amorphous HfO$_{2}$ film surface with an areal OH density of 6.7/nm², reaction [C6H6N]* + Hf(NO3)4 → NO3* + [C6H6N]Hf(NO3)3 at a full inhibitor layer of aniline (bound by aniline + OH* → C6H6N* + H2O; 4.2 per nm²), 1.19 nm² periodic slab, gas held at 10 Pa by transition-state theory on rev-vdW-DF2//r2SCAN+rVV10 (remark: not checked against measurements; from a constrained structure, not a true saddle; one patch of a glass that a learned potential made; the true top may be higher; with estimated vibrations) → log10 of the net rate per site in s⁻¹ at 150 °C, ignoring competing reactions -19.4, log10 of the net rate per site in s⁻¹ at 250 °C, ignoring competing reactions -16.4, log10 of the net rate per site in s⁻¹ at 350 °C, ignoring competing reactions -14.4